Computed values

Within r²SCAN+rVV10, PtSi2P4 (P-3m1) is found to have a density of 4.34 g/cm³, an E_hull (compound itself excluded from the hull) of 153 meV/atom and a cohesion energy of 4.56 eV/atom.

Within r2SCAN meta-GGA, SrZnSnSe4 (Pnnm) is found to have a density of 4.90 g/cm³ and a cohesion energy of 3.48 eV/atom. In the lab, SrZnSnSe4 (orthorhombic) shows a density of 5.009 g/cm³ (X-ray density).

Within r²SCAN+rVV10, AlCd₄PTe₄ (P2₁, #4) is found to have a formation energy from the elements of -0.51 eV/atom.

platinum oxide (Pt₂O₃) (Cccm, #66) was studied in r2SCAN meta-GGA, where its density equals 11.29 g/cm³, its E_hull (compound itself excluded from the hull) equals 123 meV/atom, its cohesion energy equals 4.44 eV/atom and its density of states at the Fermi level equals 0.40 per eV per atom.

La₂SrGeO₆ (Pna2₁, #33) (non-spin-polarized) was studied in r²SCAN+U, where its volume equals 13.5 A^3/atom.

Within r²SCAN+rVV10, niobium palladium telluride (NbPd₃Te₃) (Amm2, #38) is found to have a formation energy from the elements of -0.41 eV/atom.

Bi₄O₅S (P1, #1) was studied in r²SCAN+rVV10, where its formation energy from the elements equals -1.17 eV/atom.

BaAs2O6 (Fd-3m) was studied in r2SCAN meta-GGA, where its formation energy from the elements equals -1.83 eV/atom.